r²SCAN on HSE06 geometries run on ZnGaInO4 (space group P2/m), Hg_Ga center, Ga and Zn ordered in rows, charge 0, spin 1/2, about Cs symmetry, nucleus: In with 6 O at 2.15 to 2.22 Å, 5.67 Å from the atom with the most spin, mean of 2 alike finished: e²Qq/h of ¹¹⁵In = 150 MHz, N↑ − N↓ in the atom's Voronoi cell = -0.001 electrons
r²SCAN on HSE06 geometries run on bixbyite In2O3 (space group Ia-3), Mn_In center, charge +1, spin 3/2, on the In site with 6 O at a mean 2.18 Å, about S6 symmetry, nucleus: In with 6 O at 2.11 to 2.22 Å, 3.82 Å from the atom with the most spin, mean of 6 alike finished: e²Qq/h of ¹¹⁵In = -131 MHz, N↑ − N↓ in the atom's Voronoi cell = 0.001 electrons